Simulation summary

formula	space group	system	functional	electron effective mass m* [mₑ]
Al<sub>3</sub>As<sub>2</sub>Ga<sub>2</sub>P<sub>3</sub>	#8	-3% biaxial strain in the (100) plane	PBE+D3	0.35